According to PBEsol, the C(O) defect in sapphire (Al2O3) (neutral, 2 unpaired electrons) has a C–Al distance to the 2 nearest Al neighbors of 1.93 angstrom, a k_stretch(C–Al) for the 2 nearest Al atoms of 11.3 eV/Å², a carbon–aluminum separation for the 3rd to 4th closest neighbouring aluminum atoms of 2.08 angstrom and a C–Al bond-stretching force constant k (3rd–4th closest Al atoms) of 4.2 eV/Å². At the harmonic transition-state theory on rev-vdW-DF2 level, the reaction Ir(C2H4)2(acac)* → Ir(CH3C(O)CC(CH3)O)(C2H4)2* + H* on Ir(211) precovered with 2.2 B per nm² (1.82 nm² cell, acac: acetylacetonate) (remark: this method missed its lab check on clean surfaces' barriers; may be too fast, as any rise to the separated fragments isn't counted) shows a log10 of the fraction of gas-phase collisions with the surface that lead to reaction at 300 °C of 0.0. According to r2SCAN, Ga on Si's site next to interstitial Li in α-quartz SiO2 (space group P3221) (charge 0) has a mean Bader charge on 2 Si atoms at 3.7 Å from the defect centre of 3.25 e, an atoms-in-molecules (AIM) charge of one silicon atom 3.9 Å from the defect's center of 3.25 e and an atoms-in-molecules (AIM) charge of one silicon atom 4.0 Å from the defect's center of 3.26 e. According to HSE06-D3(BJ)//r2SCAN+rVV10, the reaction Zr* + 4 F* + CO(g) → Zr vacancy + ZrF4(CO)(g) at a top Zr atom (originally bonded to 6 F) on glassy ZrF4 (1.39 nm² cell) (remark: not checked against measurements; one site of one small amorphous model) has a net reaction energy per atom removed of 2.44 eV. According to HSE06, the Tc(Sn) defect in rutile SnO2 (net spin 1 μB at charge +2 and 2 μB at charge +1) (remark: such values missed their lab check) has an emission FWHM at 0 K for electron capture in charge state +2 of 0.49 eV. At the BEEF-vdW on rescaled rev-vdW-DF2 geometries level, Ti(0001) with one Ti atom 2.2 Å below the surface replaced by Zn (remark: the same calculation in rev-vdW-DF2 missed its lab check on pure metals; magnetic, but relaxed without spin) shows an E_f(Zn_Ti) with respect to solid Zn and Ti of -0.16 eV and a segregation energy relative to the equivalent site 4.5 Å below the surface (negative if this site is favored) of 0.18 eV. According to G0W0@ωB97X-D3(BJ)//ωB97X-D3(BJ), gaseous MoHF3 (name: trifluorohydridomolybdenum) (remark: not checked against measurements) has an ionisation energy of occupied level 1, counted from the highest, degenerate levels grouped of 9.9 eV, an ionisation energy of occupied level 2, counted from the highest, degenerate levels grouped of 12.7 eV, an ionisation energy of occupied level 3, counted from the highest, degenerate levels grouped of 13.1 eV, an ionisation energy of occupied level 4, counted from the highest, degenerate levels grouped of 15.3 eV, an ionisation energy of occupied level 5, counted from the highest, degenerate levels grouped of 15.7 eV and an ionisation energy of occupied level 6, counted from the highest, degenerate levels grouped of 16.6 eV. According to r2SCAN on HSE06 geometries, the Ga(P) defect in zinc-blende GaP (space group F-43m, cubic) (charge 0, spin 1, about C3v symmetry, nucleus: Ga with 3 P at 2.33 to 2.36 Å and 1 Ga at 2.50 Å, 2.5 Å from the atom with the most spin, mean of 3 alike) (remark: the ground state is unsure) has a Voronoi atomic spin population ρ of 0.195 electrons. At the HSE06 level, Cd(Ga)–Zn(Ga) in wurtzite GaN (space group P63mc, hexagonal) (charge 0, spin 1, about C1 symmetry, nucleus: Ga with 4 N at 1.93 to 1.95 Å, 1.93 Å from the atom with the most spin, mean of 2 alike) shows a Voronoi atomic spin population ρ of -0.004 electrons, a l = 0 projected spin population in the atom's PAW sphere of -0.005 electrons, an integrated p spin density inside the atomic PAW sphere of -0.009 electrons and an atomic d spin population ρd (PAW sphere) of 0.009 electrons. According to transition-state theory on r2SCAN+rVV10, the reaction Si-O + HCl → Si-Cl + H-O of one molecule with one Si-O bond in amorphous SiOₓ with x = 1.75 (modelled as Si40O70) (at one 1.62 Å bond picked as typical, with the attacked Si bonded to 4 O, and the leaving O to 2 Si at an angle of 127° to the bond) (remark: not checked against measurements; the glass is a bond-switching model; may be several orders of magnitude too high; rough, as the saddle's unstable mode wasn't resolved; no tunnelling or back reaction) has an intrinsic rate constant at 25 °C with the molecule in place at the bond (log10 of the value in s⁻¹) of -20.3 and a common logarithm of the rate per bond in s⁻¹ at sorption equilibrium with 1 bar of gas at 25 °C of -23.5. According to DD-PBE0 on HSE06 geometries, B(C)–Ga(Si) in 4H-SiC (space group P63mc, hexagonal) (4H polytype, charge -1, spin 1/2, on the hexagonal site of Si and the quasi-cubic site of C, about Cs symmetry, nucleus: Si with 3 C at 1.89 to 1.90 Å and 1 B at 1.91 Å, 1.91 Å from the atom with the most spin) (remark: the isotropic part lacks core polarization) has an isotropic hyperfine constant a(²⁹Si) of 19.3 MHz and a b(²⁹Si) (A∥ = a + 2b) of 0.72 MHz. At the B3LYP-D4/C-PCM level, the first transition state in the aqueous oxidation of the Si-Si bond of SiF3-SiF3 (a cluster model of silicon) by H2O2 (3 further explicit waters, etchant at 1 mol/L, multistep oxidation; at this point: Si-O forms) shows a Si–Si distance to the leaving group of 2.301 angstrom and an imaginary-mode frequency νi (magnitude) of 116 cm-1. At the r2SCAN level, the Au(Zn) defect in ordered ZnSe0.25S0.75 (space group P-43m, cubic) (an ordered alloy) shows an Au–S nearest-neighbour bond length for charge 0 of 2.43 angstrom, an off-center displacement of Au (charge state 0) of 0.15 angstrom, an Au–S nearest-neighbour bond length for charge -1 of 2.44 angstrom and an off-center displacement of Au (charge state -1) of 0.33 angstrom. At the rev-vdW-DF2 level, Ti(OiPr)4 adsorbed on bare Pt(111) (coverage 0.60 per nm², intact) (remark: the same calculation in r2SCAN+rVV10 missed its lab check) shows an adsorption energy (negative if bound) of -1.88 eV. At the RPBE//rev-vdW-DF2 level, the reaction RhCp(CO)2* + O* → Rh(cyclo[CCHCHCHCH])(CO)2* + OH* on Rh(211) precovered with 7.9 O per nm² (1.78 nm² cell) (remark: the barrier may be too high, as the path starts above the reactants' lowest state; the layer rearranges into a higher form than its reference, and a lower one may exist; the clean surface's cell may differ in width) shows a difference in gas-referenced transition-state energy between the covered and clean surfaces (covered − clean) of 3.92 eV. At the r2SCAN+rVV10 level, the reaction Mg-O + NH3 → Mg-NH2 + H-O of one molecule with one Mg-O bond in MgSiO3 glass (at one 2.09 Å bond picked as typical, with the attacked Mg bonded to 5 O, and the leaving O to 1 Si and 3 Mg at angles of 91°, 95° and 104° to the bond) (remark: barely checked against measurements; a learned potential made the glass; other bonds change too; probably about 0.2 eV too low, to judge by coupled cluster on molecules; the search is unsure in glasses with a metal; a higher saddle may lie on the way) shows a relative TS energy ΔETS (w.r.t. the gas-phase reactant and guest-free glass) of 2.41 eV. According to rev-vdW-DF2, an ordered monolayer of the phosphonic acid C12H27O3P (R-PO(OH)2 → RPO3H* + ½ H2, R = dodecyl) on theta-TaN(0001) terminated by Ta (3.84 molecules per nm², 2 per cell) (remark: this kind of calculation missed its lab check; a head's P has sunk onto the metal, so it's no plain phosphonate; a packing with broken molecules is lower, so the layer may not last; a proton has passed between the heads, so the equation gives their average form) has a molecular layer thickness, taken as the vertical distance from the uncoated surface's top atom to the layer's top atom, H not counted of 13.4 angstrom. According to r2SCAN on r2SCAN+rVV10 geometries, a surface Si atom (bonded to 3 N, and to C of the adsorbate; 0.3 Å below the adsorbate-free surface's top heavy atom) beside intact adsorbed hexafluoroacetylacetone (enol) on bare β-Si3N4 (0001) surface (coverage 0.67 per nm²) (remark: the surface is metastable, as it has a lower form; at best metastable, as a reacted form is lower) has a Bader charge on Si in the ground state of 2.98 e and a net Bader charge of the core-ionized silicon atom, core-hole charge included of 2.67 e. According to r2SCAN, an O atom (bonded to 2 In and 1 Ga; to 3 In and 1 Ga without the defect; 3.43 Å from the defect) at interstitial H (charge -1; as a hydroxyl; nearest metals In at 2.6 Å, Ga at 2.6 Å, In at 2.7 Å, Ga at 2.8 Å and In at 2.8 Å) in amorphous In-Ga-Zn oxide (In:Ga:Zn = 2:3:1) (remark: not checked against measurements; a learned potential made the glass; metals trap two of the electrons, and in HSE06 such forms are almost never as stable as charge +1; includes a lasting rearrangement of the glass; without the cell's charged background, about 0.2 eV higher per unit of positive charge; with the core hole its sign may differ) has an O 1s binding energy shift in the initial-state approximation, relative to the O mean in the pristine film of -0.65 eV and an initial-state ΔBE(O 1s) vs. the same atom without the defect of -0.26 eV. At the RPBE level, B diffusion in bulk hcp Ru (remark: the same calculation in r2SCAN missed its lab check) shows an Arrhenius activation energy for diffusion, including any point-defect formation term of 1.67 eV. At the HSE06-D3(BJ)//r2SCAN+rVV10 level, the reaction Hf(OCH3)3* + F* + CH3OH(g) → Hf(OCH3)4* + HF(g) at the added Hf atom (originally bonded to 6 F) on HfF4(100) with one added HfF4 unit (1.52 nm² cell) (remark: not checked against measurements) shows an energy change on ligand uptake of 0.59 eV. According to BEEF-vdW on rev-vdW-DF2 geometries, an ordered monolayer of the carboxylic acid C7H5F9O2 (R-COOH → RCOO* + H*, R = 1H,1H,2H,2H-perfluorohexyl, H* on a surface anion) on clean rutile TiO2(110) (2.09 molecules per nm², 2 per cell) (remark: this kind of calculation missed its lab check; sensitive to the slab's thickness; such changes were mostly too negative) has a coating-induced vacuum level shift without band bending of -0.78 eV. According to DD-PBE0 on HSE06 geometries, the Rh(Zn) defect in wurtzite ZnO (charge +2, spin 1/2, about Cs symmetry, nucleus: Zn with 4 O at 1.92 to 2.09 Å, 3.0 Å from the atom with the most spin, mean of 2 alike) has a CQ(⁶⁷Zn) of 31.5 MHz and a Voronoi atomic spin population ρ of -0.001 electrons. According to rev-vdW-DF2, the reaction CH2CH* → CH2* + CH* on Al/Ru-terminated RuAl(110) (remark: this method missed its lab check) has an energy barrier for the surface reaction from the adsorbed initial state of 1.06 eV. At the r2SCAN level, an O atom (bonded to 4 In at 2.12 to 2.53 Å) in a-InGaZnO (In:Ga:Zn = 2:1:2) (defect-free, quenched sample 7) (remark: such values missed their lab check; a learned potential made the glass) shows a ¹⁷O C_Q of -3.66 MHz and an asymmetry parameter of the nuclear quadrupole interaction of 0.40. At the r2SCAN+rVV10 level, the reaction O-Co(C5H5)* + H2O → O-Co(OH)* + CpH (co-reactant's ligand exchange; following O-H* + CoCp2 → O-Co(C5H5)* + CpH; the grafted Co is bonded to two O of the surface) on monoclinic HfO2(-111) ALD starting surface with 2.3 terminal hydroxyls and 2.3 bridging hydroxyls (OH) per nm² (1.31 nm² cell) shows a q_Bader of the reacting Co atom at the TS of 1.04 e, a q_Bader of the reacting O atom at the TS of -1.24 e and a q_Bader of the reacting H atom at the TS of 0.30 e. According to B3LYP-D4/C-PCM with no outer waters, the aqueous species Au(C5H7O2)(OH)(H2O)2⁺ (square planar, singlet, ligand bound by 1 C; ligand, in any protonation state: acetylacetonate) has an Au–ligand bond length (C donor) of 2.071 angstrom, a length of the Au–O(H) bond of 1.959 angstrom, a min. Au–water bond length of 2.073 angstrom and a maximum Au–O(water) bond length of 2.184 angstrom. At the r2SCAN on r2SCAN+rVV10 geometries level, the reaction Zr-O + H2 → Zr-H + H-O of one molecule with one Zr-O bond in amorphous Zr2Al2O7 (at one 2 Å bond picked for a low product, with the attacked Zr bonded to 6 O, and the leaving O to 3 Zr at angles of 103° and 126° to the bond) (remark: not checked against measurements; a learned potential made the glass; other bonds change too; the search is unsure in glasses with a metal) shows a reactant complex energy with respect to the isolated molecule and the empty glass of 0.75 eV. According to r2SCAN, a Ga atom (with a share of the trapped electrons; neighbours O at 1.86, 1.87 and 1.92 Å; nearest metal Zn at 2.62 Å; 1.54 Å from the defect) at an O vacancy (charge 0; the missing O was bonded to 2 Ga and 1 Zn; nearest metals Ga at 1.5 Å, Ga at 1.5 Å, Zn at 2.0 Å, Ga at 2.9 Å and Zn at 3.5 Å) in a-InGaZnO (In:Ga:Zn = 1:3:2) (remark: not checked against measurements; a learned potential made the glass; with the core hole its sign may differ) has a Ga 1s binding energy shift in the initial-state approximation, relative to the Ga mean in the pristine film of 0.59 eV and an initial-state ΔBE(Ga 1s) vs. the same atom without the defect of 0.39 eV. According to PBEsol, diffusion of the interstitial O along the coincidence interface of C54 TiSi2(001) with Ru(0001) (matched at 1:3 surface cells, rotated by 29.9°, Ru strained by 2% and 1.4%, with a the shortest axis and c the longest) (remark: the same calculation in r2SCAN missed its lab check; an idealized interface) has an activation energy for migration along [110] of 0.62 eV, a migration barrier in the plane, perpendicular to [110] of 0.62 eV, a minimum migration barrier over directions, relative to the bulk value of 0.26 eV and a migration barrier in the easiest direction minus the bulk's, plus the segregation energy of -0.32 eV. At the rev-vdW-DF2 level, a bilayer of GaSe-type GaInSe2 (Se-Ga-In-Se from the bottom) on SnSe2 midway between AbC AbbA and AbC BccB stacking (sites lettered from the bottom, anions in capitals, strained to a common lattice) (remark: not checked against measurements; sensitive to the choice of valence shells) shows an energy relative to AbC AbbA stacking of 24.66 meV per unit cell and a perpendicular distance between facing atomic planes of neighbouring layers of 3.192 angstrom. At the HISS level, an O vacancy with added H and F near the interface of monoclinic HfO2(001) on amorphous SiO2 (0.2 Å into the monoclinic HfO2 from interface 1) (remark: one site in one model; shallow levels aren't counted; includes a wider rearrangement of the stack) shows a thermodynamically stable charge state at EF = E_VBM of monoclinic HfO2 of 2 e and a lowest-energy charge state with EF at the CBM of monoclinic HfO2 of -2 e.